| Formula | Space group | Case | Theory | Remark | IP [eV] |
|---|---|---|---|---|---|
| half-Heusler ScNiBi(110) surface | - | 8.7 Å film | DFT (PBEsol) | - | 3.80 |
| InGaAsSb | P2221 | (110) surface, 8.6 Å film | r2SCAN+rVV10+SOC | - | 4.92 |
| LiSnBr₃ | - | V(Li)⁰ center in a sheet, 20-atom cell | r2SCAN meta-GGA | doubtful | 6.00 |
| rhombohedral AcFBrI | R3m, rhombohedral | ultrathin sheet, 3 layers | r2SCAN+D3(BJ) | doubtful | 6.75 |
| HgSn3SbP | P21/m | (010) surface, 4.0 Å film | r2SCAN meta-GGA | - | 4.51 |
| tetragonal BPSe₄(100) surface | I-4, tetragonal | 11.2 Å film | r2SCAN+rVV10 | - | 5.51 |
| monoclinic InGa₂PSb₂(010) surface | Cm, monoclinic | 4.2 Å film | HSE06 hybrid DFT | - | 5.40 |
| tetragonal Cs₂AuBr₇(100) surface | I4/mmm, tetragonal | 4.0 Å film | r2SCAN meta-GGA | - | 6.03 |
| CrAsTe | P213 | (001) surface, 12.5 Å film | DFT-LDA | - | 4.87 |
| tetragonal CsRb₄Br₅(110) surface | I4/mmm, tetragonal | 13.9 Å film | vdW-DF-C09 | - | 5.54 |
| monoclinic CaBiS₂Cl(100) surface | C2/m, monoclinic | 6.6 Å film | DFT (PBEsol) | - | 5.25 |
| monoclinic MgMn₂Cl₆ | C2/m, monoclinic | ultrathin sheet, 1 layer | r2SCAN meta-GGA | not the ground state | 6.90 |
| orthorhombic Sr₃SeTe₂(001) surface | Immm, orthorhombic | 20.6 Å film | r2SCAN meta-GGA | - | 4.47 |
| orthorhombic In₄PAs₃(100) surface | Pmn2₁, orthorhombic | 8.5 Å film | r2SCAN meta-GGA | - | 5.20 |
| hexagonal LiAgC₂(11-20) surface | P-6m2, hexagonal | 7.5 Å film | HLE16 | - | 7.81 |
| orthorhombic In₂AlAs₃(110) surface | Cmc2₁, orthorhombic | 4.1 Å film | DFT (PBEsol) | - | 5.52 |